DFT results

Task: estimate the DD-RSH-CAM result for a K interstitial in HfZrO4 [P21, #4] (an ordered alloy) (remark: this charge state isn't settled).
Answer: nearest-neighbor K-O distance (charge state -1) 2.28 angstrom, nearest-neighbor K-O distance (charge state -4) 2.24 angstrom and nearest-neighbor K-O distance (charge state -5) 2.23 angstrom

Task: estimate the HSE06 result for K on the Te site in paratellurite (TeO2).
Answer: nearest-neighbor K-O distance (charge state +1) 2.50 angstrom, Δr(K) from the lattice site, q = +1 0.56 angstrom, nearest-neighbor K-O distance (charge state -1) 2.50 angstrom, Δr(K) from the lattice site, q = -1 0.63 angstrom, nearest-neighbor K-O distance (charge state -3) 2.53 angstrom and Δr(K) from the lattice site, q = -3 0.66 angstrom